* stannite ZnCu₂GeSe₄, Pt_Cu center, substitution level 1/8: BEEF-vdW (remark: doubtful: it includes the strain energy of another functional's geometry) substitution energy 1.17 eV
* Sn₃In₃Se₈ (space group R3̄m), Cl_Se center (next to 1 In and 3 Sn), substitution level 1/16: PET-OMAD-S (machine-learned potential) substitution energy -1.12 eV
* In7AlAs8 (space group I-4m2), Sn substituting for In (site 2 of 2), 1 in 14: DFT-PBEsol (remark: doubtful) substitution energy 0.69 eV
* YPd3Ga4 (space group P4/mmm), Si substituting for Ga, 1 in 16: r2SCAN+D3(BJ) substitution energy 0.10 eV
* SnPbSSe (space group P2/m), Bi_Pb center (next to 4 S and 2 Se), substitution level 1/8: r2SCAN+rVV10 (remark: doubtful: the cells may differ in a second way, such as a distortion that only some of them made, so their differences needn't come from the stated change) substitution energy 0.95 eV
* ZnTe (space group P6₄22), Mg_Zn center, substitution level 1/12: MACE-MPA-0+D3(BJ) (machine-learned potential) substitution energy -0.89 eV
* D019 GaMn₃ (space group P6₃/mmc), W_Ga center, substitution level 1/6: MACE-MPA-0 (machine-learned potential) (remark: not the ground state) substitution energy 0.78 eV
* Ag4SnBi (space group F-43m), In substituting for Bi, 1 in 4: r2SCAN+SOC (remark: doubtful: it includes the strain energy of another functional's geometry) substitution energy -0.35 eV
* Sn₃HfS₂Se₆ (space group Pm), Te_S center (next to 3 Sn), substitution level 1/8: rev-vdW-DF2 substitution energy 0.49 eV
* ordered SrMg₀.₅Zn₀.₅ (space group R3m), Ca_Mg center, substitution level 1/7: DFT-HSE06 substitution energy 0.72 eV
* spinel Ni₂GeO₄, Se_Ge center, substitution level 1/8: r2SCAN+rVV10 substitution energy 5.17 eV
* AgInSTe (space group I212121), Pb substituting for In, 1 in 8: DFT-PBEsol substitution energy 0.99 eV
* Zn₂CaTeO₆ (space group R3), F_O center (site 1 of 2), substitution level 1/24: DFT-PBEsol substitution energy -0.40 eV
* Sc₄P₃Te (space group P6₃/mmc), S_P center (site 1 of 2), substitution level 1/18: DFT-PBEsol substitution energy -1.14 eV
* CdAs₂ (space group I4₁22), Pt_Cd center, substitution level 1/8: DFT-HSE06 substitution energy 0.74 eV
* GaAl5PAs5 (space group Pmm2), Sb substituting for P, 1 in 4: DFT-HSE06 substitution energy 0.89 eV
* CdO (space group Fm3̄m), F_O center, substitution level 1/16: MS-PBEl (remark: doubtful: it includes the strain energy of another functional's geometry) substitution energy -1.20 eV
* ordered ZrS₁.₅Se₀.₅, Cl_S center (site 1 of 3) in a sheet, substitution level 1/18: PET-OMAD-S (machine-learned potential) substitution energy -0.64 eV
* kesterite SnZnCu₂S₄, Pt_Zn center, substitution level 1/4: DFT-PBEsol substitution energy 2.01 eV
* CdHgZn2Se4 (space group P1), In substituting for Zn (site 2 of 2), 1 in 8: MACE-MPA-0 (machine-learned potential) substitution energy 0.51 eV
* Zn₂RbBO₃Br₂ (space group R32), Ga_Zn center, substitution level 1/8: DFT-r2SCAN substitution energy 1.56 eV
* Al₃Ru₂ (space group I4/mmm), Cd_Ru center, substitution level 1/10: r2SCAN+SOC substitution energy 2.51 eV
* Hf2Zr3Se10 (space group P-1), As substituting for Se (site 3 of 5), 1 in 20: vdW-DF-cx (remark: doubtful: it includes the strain energy of another functional's geometry) substitution energy 1.88 eV
* delafossite CuYO₂ (space group R3̄m), Hg_Cu center, substitution level 1/7: DFT-HSE06 substitution energy 2.12 eV